DFT results

We ran r2SCAN ΔSCF on r2SCAN+rVV10 geometries on a surface Al atom (bonded to 3 O, and to 2 Cl of the adsorbate; 0.5 Å above the adsorbate-free surface's top heavy atom) beside reacted Si2Cl6 (split into Cl5Si2 (on Al and O) and Cl (on Al)) on clean α-Al₂O₃(0001) (adsorbate coverage of 0.73 per nm²) (remark: its lab check passed, but had no case like this; its calibration, in a metal, may not carry over; other products may be lower) and found that its core-level Al 2p3/2 binding energy (from the vacuum level of the adsorbate-free surface, calibrated to one measured line) is 79.30 eV.